DFT results

crystal & system & functional & remark & relative energy with respect to the bulk rutile phase (P42/mnm) [meV per cation] & energy of the bulk counterpart above bulk rutile (P42/mnm) [meV per cation] \\
\hline
freestanding (111)-oriented brookite (Pbca) TiO2 film 3 cation layers thick & indexed with a = 9.2 Å, b = 5.4 Å, c = 5.1 Å, no adsorbates & PBEsol on r2SCAN+rVV10 geometries & not checked against measurements; these methods wrongly put other TiO2 phases below rutile & 294.7 & -41.9 \\